α-cristobalite SiO2(101) surface with 4.9 single silanol groups per nm², Sb atom (in C2H7NSSb; bonded to N and S, and to O of the surface) of the adsorbed product of the step O-Sb(NMe2)2* + H2S → O-Sb(NMe2)(SH)* + HNMe2 (earlier: Sb(NMe2)3 binds at O-H and loses NMe2 as HNMe2), coverage = 0.61/nm2; HSE06 ΔSCF on r2SCAN+rVV10 geometries (remark: not checked against measurements; the product may have lower forms; less sure, as electrons probably drifted into a level that the hole pulls down); core-level Sb 3d5/2 binding-energy shift (relative to Sb bonded to 3 N in gaseous Sb(NMe2)3) 1.23 eV